As2SSeBrCl (space group Pm, monoclinic); PBE+D3(BJ); mixing enthalpy with respect to P21/m As2SSeBr2 and P21/m As2SSeCl2 1.742 meV/atom